## NbMoSi (space group Pnma)
PET-OMat-S (machine-learned potential) results
remark: without LO-TO splitting
highest Γ-point phonon frequency: 435 cm^-1

## CdSbO2F (space group P21/m)
vdW-DF2 results
enthalpy of formation: -1.72 eV atom⁻¹